Calculated properties

RPBE on r2SCAN+rVV10 geometries gives a ferroelectric Pca2_1 Hf₀.₅Zr₀.₅O₂(001) film sandwiched between W(110) electrodes under short-circuit conditions (abrupt single-domain model, ordered alloy of 8 cation layers, bcc W coherently strained to the film, cubic fluorite as the polarization reference, full La substitution of the terminal cations and 1/2 O vacancies per terminal cation at the top interface, polarized downward) (remark: the same calculation in HSE06 missed its lab check) a Schottky barrier for electrons ΦBn (P away from the contact) of 2.06 eV, a φBn at the interface where P points from the film into the electrode of 1.71 eV, a φBp at the interface where P points from the electrode into the film of 2.09 eV and a hole barrier height for polarization directed toward the interface of 2.44 eV.
LDA on r2SCAN+rVV10 geometries predicts that a ferroelectric Pca2_1 Hf₀.₅Zr₀.₅O₂(001) film sandwiched between Mo(110) electrodes under short-circuit conditions (8 cation planes thick, ordered alloy, bcc Mo strained to fit the film, abrupt single-domain model, polarization counted from cubic fluorite, with W in place of all the outermost cations and 1 O added for each outermost cation at its top interface, polarized toward the top interface) (remark: the same calculation in HSE06 missed its lab check) has a Schottky barrier for electrons ΦBn (P away from the contact) of 1.36 eV, a φBn at the interface where P points from the film into the electrode of 1.12 eV, a φBp at the interface where P points from the electrode into the film of 2.64 eV and a hole barrier height for polarization directed toward the interface of 2.88 eV.
HSE06 band edges on the r2SCAN+rVV10 line-up predicts that a short-circuited metal-ferroelectric-metal capacitor of P4mm BaTiO₃(001) with RuO₂-terminated SrRuO₃(001) as the metal (17 cation planes thick, ending in BaO, cubic perovskite SrRuO3 strained to fit the film, abrupt single-domain model, with Ca in place of all the outermost cations at its top interface, polarized away from the top interface) (remark: this method missed its lab check; sensitive to spin; a band edge is near the Fermi level in r2SCAN+rVV10, so carriers may spill into the film) has a Schottky barrier for electrons ΦBn (P away from the contact) of 1.45 eV, a φBn at the interface where P points from the film into the electrode of 0.69 eV, a φBp at the interface where P points from the electrode into the film of 1.86 eV and a hole barrier height for polarization directed toward the interface of 2.62 eV.
RPBE on r2SCAN+rVV10 geometries gives a ferroelectric Pca2_1 ZrO₂(001) film sandwiched between Ti(0001) electrodes under short-circuit conditions (8 cation layers thick, hcp Ti strained to match the film, abrupt interfaces, single domain, polarization relative to cubic fluorite) (remark: the same calculation in HSE06 missed its lab check; the film became distorted at an interface) a Schottky barrier for electrons ΦBn (P away from the contact) of 0.58 eV, a φBn at the interface where P points from the film into the electrode of 0.52 eV, a φBp at the interface where P points from the electrode into the film of 3.35 eV and a hole barrier height for polarization directed toward the interface of 3.41 eV.
r2SCAN+rVV10 predicts that a w-Al₀.₆₇Sc₀.₃₃N(0001) capacitor (Pt(111) electrodes, shorted, V = 0) (8 cation planes thick, ordered alloy with zigzag chains of the rarer cation, fcc Pt strained to fit the film, abrupt single-domain model, with 1/3 N added for each outermost cation at its top interface, polarized toward the top interface) (remark: the same calculation in HSE06 missed its lab check) has a Schottky barrier for electrons ΦBn (P away from the contact) of 1.82 eV, a φBn at the interface where P points from the film into the electrode of 2.18 eV, a φBp at the interface where P points from the electrode into the film of 1.49 eV and a hole barrier height for polarization directed toward the interface of 1.13 eV.
LDA on r2SCAN+rVV10 geometries predicts that a shorted parallel-plate capacitor made of (0001)-oriented WZ Al₀.₆₇Sc₀.₃₃N and (111)-oriented, titanium-terminated TiN electrodes (8 cation planes thick, ordered alloy with zigzag chains of the rarer cation, at -1% biaxial strain, rock-salt TiN strained to fit the film, abrupt single-domain model) (remark: the same calculation in HSE06 missed its lab check; the electrode is strained by up to 6.5%) has a Schottky barrier for electrons ΦBn (P away from the contact) of 0.62 eV, a φBn at the interface where P points from the film into the electrode of 1.60 eV, a φBp at the interface where P points from the electrode into the film of 2.36 eV and a hole barrier height for polarization directed toward the interface of 1.38 eV.